{"compound": "zinc iron rhodium oxide Zn2Fe3RhO8", "space_group": "R-3m, no. 166", "method": "r2SCAN+U", "mean force-constant self-term for Zn [N/m]": 159, "mean force-constant self-term for Fe [N/m]": 240, "mean force-constant self-term for Rh [N/m]": 495, "mean force-constant self-term for O [N/m]": 213}
{"compound": "manganese niobium oxide Mn4Nb2O9", "space_group": "P-3c1, no. 165", "method": "r2SCAN+U", "mean force-constant self-term for Mn [N/m]": 134, "mean force-constant self-term for Nb [N/m]": 497, "mean force-constant self-term for O [N/m]": 189}
{"compound": "NH4Be2(BO3)F2", "space_group": "R3", "method": "r2SCAN+rVV10", "mean force-constant self-term for N [N/m]": 1072, "mean force-constant self-term for H [N/m]": 270, "mean force-constant self-term for Be [N/m]": 292, "mean force-constant self-term for B [N/m]": 682, "mean force-constant self-term for O [N/m]": 421, "mean force-constant self-term for F [N/m]": 133}
{"compound": "copper nickel oxide CuNiO2", "space_group": "C2/m, no. 12", "method": "r2SCAN+U", "mean force-constant self-term for Cu [N/m]": 217, "mean force-constant self-term for Ni [N/m]": 202, "mean force-constant self-term for O [N/m]": 182}
{"compound": "A15 SnZr3", "space_group": "Pm-3n, no. 223", "method": "r2SCAN", "mean force-constant self-term for Zr [N/m]": 98, "mean force-constant self-term for Sn [N/m]": 110}
{"compound": "Dy2OS2", "space_group": "Pnma, no. 62", "method": "r2SCAN", "mean force-constant self-term for Dy [N/m]": 171, "mean force-constant self-term for O [N/m]": 183, "mean force-constant self-term for S [N/m]": 111}
{"compound": "neodymium iron oxide Nd3FeO6", "space_group": "Cmc21, no. 36", "method": "r2SCAN+U", "mean force-constant self-term for Nd [N/m]": 221, "mean force-constant self-term for Fe [N/m]": 331, "mean force-constant self-term for O [N/m]": 163}
{"compound": "MgBa3Si2O8", "space_group": "P-3, no. 147", "method": "r2SCAN", "mean force-constant self-term for Ba [N/m]": 116, "mean force-constant self-term for Mg [N/m]": 130, "mean force-constant self-term for Si [N/m]": 723, "mean force-constant self-term for O [N/m]": 248}